Calculated properties

With PBEsol, we obtain for the (100) surface plane of monoclinic MgAg3ZnGa [P21/m] (22.2 Å thin film) a density of states within about 0.2 eV of the Fermi energy of 0.301 states/eV per atom.